{"compound": "OH-terminated α-cristobalite SiO2(101) bearing 4.9 single Si–OH groups per square nanometer", "system": "O atom (in C2H5Cl2HfO2; bonded to C and Hf; accepting an H bond from O) of the adsorbed product of the step O-HfCl3* + glycol → O-HfCl2(OCH2CH2OH)* + HCl (earlier: HfCl4 binds at O-H and loses Cl as HCl), adsorbed at a surface density of 0.61 × 10¹⁴ per cm²", "method": "PBEsol ΔSCF on r²SCAN+rVV10 geometries", "remark": "its lab check passed, but had no case like this; the product may have lower forms", "O 1s binding energy (referenced to the vacuum level of the adsorbate-free surface, calibrated to one measured line) [eV]": 537.58, "O 1s core-level shift with respect to the substrate line [eV]": -0.36}
{"compound": "bare monoclinic HfO2(001)", "system": "surface O atom (bonded to 2 Hf, and to C of the adsorbate; level with the adsorbate-free surface's top heavy atom) beside intact adsorbed acetic acid, coverage 0.95 per nm²", "method": "r²SCAN ΔSCF on r²SCAN+rVV10 geometries", "remark": "its lab check passed, but had no case like this; the surface is metastable, as it has a lower form; at best metastable, as a reacted form is lower; a bond of the surface opens", "O 1s binding energy (referenced to the vacuum level of the adsorbate-free surface, calibrated to one measured line) [eV]": 537.35, "O 1s core-level shift with respect to the substrate line [eV]": 1.30, "O 1s core-level shift excluding final-state screening, relative to the same line of the substrate [eV]": 0.63, "final-state contribution to the O 1s core-level shift relative to the substrate peak [eV]": 0.67}
{"compound": "amorphous Al2O3 with a surface OH density of 7.2 nm⁻²", "system": "surface O atom (bonded to H and 2 Al; donating an H bond to O; 2.5 Å below the adsorbate-free surface's top heavy atom) beside intact adsorbed InCl3, adsorbed at a surface density of 0.90 × 10¹⁴ per cm²", "method": "PBEsol ΔSCF on r²SCAN+rVV10 geometries", "remark": "its lab check passed, but had no case like this; one small patch, and a learned potential made the glass; the surface is metastable, as it has a lower form; a bond of the surface opens", "O 1s binding energy (referenced to the vacuum level of the adsorbate-free surface, calibrated to one measured line) [eV]": 537.80, "O 1s core-level shift with respect to the substrate line [eV]": 1.76}